| Compound | System | Method | Remark | Energy cost of releasing the etch product from the surface into the gas phase [eV] |
|---|---|---|---|---|
| HfF₄(100) | reaction Hf(CH3COO)4* → Hf vacancy + Hf(CH3COO)4(g) at a top Hf atom (originally bonded to 6 F), lateral cell area of 1.52 nm² | HSE06-D3(BJ)//r2SCAN+rVV10 | not checked against measurements; a state may be metastable | 4.18 |
| amorphous ZrF4 | reaction Zr(TMEDA)* + 4 F* → Zr vacancy + ZrF4(TMEDA)(g) (TMEDA = tetramethylethylenediamine) at a top Zr atom (originally bonded to 6 F), 1.39 nm² cell | HSE06-D3(BJ)//r2SCAN+rVV10 | not checked against measurements; one site of one small amorphous model | 3.24 |
| LaF₃(0001) | reaction La(dmae)3* → La vacancy + La(dmae)3(g) (dmae = 2-dimethylaminoethoxide) at a top La atom (originally bonded to 9 F), lateral cell area of 1.33 nm² | r2SCAN+rVV10 | not checked against measurements; a state may be metastable; crowded by its periodic images | 6.82 |
| fluorinated rutile SnO₂(110) (9.3 F/nm²) | reaction Sn(SCH3)3* + F* → Sn vacancy + SnF(SCH3)3(g) at a top Sn atom (originally bonded to 5 O and 1 F), lateral cell area of 1.29 nm² | HSE06-D3(BJ)//r2SCAN+rVV10 | not checked against measurements; a state may be metastable; sensitive to the slab's thickness | 3.83 |
| fluorinated (1̄11) surface of monoclinic ZrO₂ with 18.0 F atoms per nm² | reaction Zr(PEt3)2* + 4 F* → Zr vacancy + ZrF4(PEt3)2(g) at a top Zr atom (originally bonded to 6 F; already out on the surface, 6.4 Å from its lattice site), rebuilt surface structure, A_cell = 1.33 nm² | RPBE//r2SCAN+rVV10 | not checked against measurements; crowded by its periodic images; the surface has many rebuilt forms, and lower ones may exist; the surface is metastable, as it has a lower form | 0.69 |
| MnCl₂(101̄4) | reaction Mn(CH3CN)* + 2 Cl* → Mn vacancy + MnCl2(CH3CN)(g) at a top Mn atom (originally bonded to 5 Cl), lateral cell area of 1.58 nm² | RPBE//r2SCAN+rVV10 | not checked against measurements | 0.80 |
| α-AlF₃ (112̄0) | reaction AlBr* + 2 F* → Al vacancy + AlF2Br(g) at a top Al atom (originally bonded to 5 F), lateral cell area of 1.39 nm² | HSE06-D3(BJ)//r2SCAN+rVV10 | not checked against measurements | 3.90 |
| amorphous SiO₂ containing 1.4 free OH per nm² | reaction Si(tfac)4* + 4 H* (on O) → Si vacancy holding 4 H + Si(tfac)4(g) (tfac = trifluoroacetylacetonate) at a top Si atom (originally bonded to 4 O), lateral cell area of 1.45 nm² | HSE06-D3(BJ)//r2SCAN+rVV10 | not checked against measurements; a state may be metastable; another Si also takes a fifth neighbour, which the equation doesn't show; crowded by its periodic images; one patch of a glass that a learned potential made; the site is in a strained three-membered ring; the surface is metastable, as it has a lower form | 2.44 |